Calculations on the aqueous oxidation of the Si-Si bond of SiH(SiH3)2-SiH3 (a cluster model of silicon) by H2O2 (6 further explicit waters, etchant at 1 mol/L, an alternative to the lowest path found, one-step oxidation) with LC-ωPBE-D3(BJ)/SMD//B3LYP-D4 (remark: this method missed its lab check) yield a largest free energy barrier at 25 °C measured from the reactants or any preceding minimum of 148.2 kJ mol⁻¹.
Calculations on an In atom (bonded to 6 O; 3.50 Å from the defect) at interstitial H (charge -1; as H on metal; nearest metals In at 1.9 Å, In at 2.8 Å, In at 2.8 Å, In at 3.1 Å and In at 3.5 Å) in amorphous In2O3 with HSE06 on r2SCAN geometries (remark: such values missed their lab check, which had only other elements; a learned potential made the glass; usually not the lowest form at this charge) yield a ¹¹⁵In quadrupole coupling C_Q (eQV_zz/h) of 135 MHz.
With transition-state theory with Eckart tunneling on ωB97M-V//ωB97X-D3(BJ), we obtain for the gas-phase abstraction SiHCl3 + O → SiCl3 + OH a base-10 logarithm of the limiting high-pressure rate constant k∞ in cm³ molecule⁻¹ s⁻¹ at 100 °C of -12.9, a base-10 logarithm of the limiting high-pressure rate constant k∞ in cm³ molecule⁻¹ s⁻¹ at 200 °C of -12.6, a base-10 logarithm of the limiting high-pressure rate constant k∞ in cm³ molecule⁻¹ s⁻¹ at 300 °C of -12.5 and a base-10 logarithm of the limiting high-pressure rate constant k∞ in cm³ molecule⁻¹ s⁻¹ at 400 °C of -12.3.
Calculations on an O atom (bonded to 2 Ga and 1 Zn; 3.91 Å from the defect) at an O vacancy (charge +2; the missing O was bonded to 2 Ga and 1 Zn; nearest metals Ga at 1.9 Å, Ga at 2.0 Å, Zn at 2.0 Å, Zn at 3.2 Å and Ga at 3.3 Å) in amorphous gallium-zinc oxide (2:1 Ga:Zn) with LAK on r2SCAN geometries (remark: such values missed their lab check; a learned potential made the glass; includes a lasting rearrangement of the glass) yield a nuclear quadrupole coupling constant C_Q of ¹⁷O of 5.38 MHz.
Calculations on a boron substitutional on gallium (B_Ga) in AlAs8Ga7 (F-43m) (atomically ordered alloy, substitution at the 4a Wyckoff site, 4 neighbouring As atoms, average site–As distance 2.46 Å, atoms exchanged with the pure elements) with rev-vdW-DF2 with HSE06 band edges (remark: not checked against measurements) yield an energy of defect formation with the Fermi level at the gap centre of 1.33 eV and a defect charge state q (EF at midgap) of 0.00 e.
With rev-vdW-DF2, we obtain for the IrF6 adsorbate on the IrAl(110) slab with mixed Al–Ir termination and a pre-existing adlayer of 6.8 CH3 units per nm² (1.02 nm² surface supercell) (remark: this method missed its lab check on clean surfaces; an adsorbed state may be short-lived) an energy of adsorption (negative = exothermic) of -3.82 eV.
Calculations on Os on Ti's site in rutile TiO2 (P42/mnm) (net spin 3 μB at charge +1 and 2 μB at charge 0) with HSE06 (remark: the carrier changes its orbital on the way; depends on the cell's size; such barriers missed their lab check, and real ones can be far lower) yield a ΔEb for e⁻ capture (Marcus), initial charge state +1 of 0.01 eV.
With r2SCAN with HSE06 band edges, we obtain for a phosphorus substitutional on oxygen (P_O) in zircon (ZrSiO4) (remark: such peaks were too low in GaN; this method missed its lab check on levels) a PL peak position for radiative hole capture by the -1 charge state of 3.07 eV.
With PBEsol on HSE06 geometries, we obtain for a gold substitutional on silicon (Au_Si) in beta-carborundum (3C polytype, charge -2, spin 1/2, about Cs symmetry, nucleus: Si with 4 C at 1.81 to 1.90 Å, 4.99 Å from the atom with the most spin) a Voronoi spin population of the atom of 0.006 electrons.
With r2SCAN on HSE06 geometries, we obtain for a sulfur substitutional on nitrogen paired with a titanium substitutional on aluminum (S_N–Ti_Al) in 2H-aluminium nitride (charge +1, spin 1/2, about Cs symmetry, nucleus: Al with 4 N at 1.85 to 1.94 Å, 2.72 Å from the atom with the most spin) (remark: the isotropic part lacks core polarization) an a_iso(²⁷Al) of -1.79 MHz and an axial part b of the aluminum-27 hyperfine interaction (A∥ = A_iso + 2b) of 0.77 MHz.
Calculations on a bilayer of WSiGeN4 (N-Si-N-W-N-Ge-N from the bottom) in AbBcBbA AcCbCcA stacking (site order: bottom to top, uppercase = anion) with rev-vdW-DF2 (remark: not checked against measurements) yield an energy relative to the AbBcBbA BaAcAaB stacking of 78.30 meV per unit cell, a perpendicular distance between facing atomic planes of neighbouring layers of 3.453 Å and a potential step (top vacuum minus bottom vacuum) of -992.6 mV.
Calculations on a surface Zr atom (bonded to 6 O; 1.3 Å below the adsorbate-free surface's top heavy atom) beside intact adsorbed GaMe3 on hydroxylated (-111) surface of monoclinic ZrO2 with 4.5 bridging OH groups per nm² (θ = 0.75 nm⁻²) with r2SCAN ΔSCF on r2SCAN+rVV10 geometries (remark: its lab check passed, but had no case like this; its calibration, in a metal, may not carry over; a bond of the surface opens; less sure, as electrons probably drifted into a level that the hole pulls down; less sure for a transition metal in a compound) yield a Zr 3d5/2 core-level binding energy (CLBE, from the surface's pre-adsorption vacuum level, aligned to one measured peak) of 186.46 eV.
Calculations on Ni2Si (Pnma) (Co2Si-type structure, axes b < a < c, in tension along [001], other stresses relaxed) with r2SCAN yield a lateral strain in the [100] direction at 15% elongation of -4.0 %, a lateral strain in the [100] direction at 17.5% elongation of -4.1 %, a lateral strain in the [100] direction at 18.3% elongation of -4.2 %, a lateral strain in the [100] direction at 18.8% elongation of -4.0 % and a lateral strain in the [100] direction at 19.1% elongation of -3.8 %.
With r2SCAN, we obtain for a carbon substitutional on arsenic paired with a silicon substitutional on boron (C_As–Si_B) in zinc-blende boron monoarsenide (most stable geometry for each charge state) (remark: not checked against measurements) a relaxation volume in charge state 0 of -4.7 Å3, a slope of the defect formation energy versus biaxial strain in the (001) plane (tensile positive) for charge state 0 of 64 meV/%, a rate of change of the formation energy with uniaxial-stress tensile strain along [110], q = 0, lowest value over orientations of 26 meV/% and a dE_f/dε for uniaxial stress ∥ [110] (ε > 0 in tension, q = 0, max. over orientations) of 37 meV/%.
Calculations on a Si atom (bonded to 2 O at 1.64 to 1.66 Å, 1 C at 1.97 Å and 1 Si at 2.52 Å; 1.3 Å from the defect's centre; 0.8 Å into the amorphous SiO2 from the interface) at an O vacancy with added H (charge -1; 0.8 Å into the amorphous SiO2 from the interface) in a stack of 4H-SiC(11-20) with an overlayer of SiO2 with PBEsol ΔSCF on HSE06 geometries (remark: atoms' shifts narrowly missed their lab check; one small model of the interface; its carriers may lie in a trap of the stack's own; the passivant doesn't stay bonded at the defect; the frozen core made Si's shifts 12% too large in test molecules) yield a Si 2p CLS vs. the same atom with the defect absent of -1.18 eV, a contribution of initial-state effects to the silicon 2p XPS shift compared with the same atom without the defect of -0.73 eV and a contribution of final-state screening to the silicon 2p XPS shift compared with the same atom without the defect of -0.45 eV.
With r2SCAN with semicore states, we obtain for an O atom (bonded to 3 In and 1 Zn at 2.01 to 2.24 Å) in amorphous In-Ga-Zn oxide (In:Ga:Zn = 2:1:2) (defect-free, quenched sample 6) (remark: such values missed their lab check; a learned potential made the glass; the sign means little, as η is near 1) a nuclear quadrupole coupling constant C_Q of ¹⁷O of -2.33 MHz.